{"formula": "monoclinic LiCo2O4", "sg": "#10", "xc": "PBE", "density of states within about 0.2 eV of the Fermi level [states/eV per atom]": 0.553, "spin polarisation near the Fermi level [%]": -89.38, "largest spin moment on one atom [μB]": 0.442}